DFT results

## Sc5SbBi4 (I4/m)
r2SCAN meta-GGA results
cell volume per atom: 26.8 Å³ per atom

## hexagonal ZnAl<sub>2</sub>B<sub>6</sub> (P6/mmm), P6/mmm atomic arrangement with 42% mixed pairs
TM results
cell volume per atom: 8.5 Å³ per atom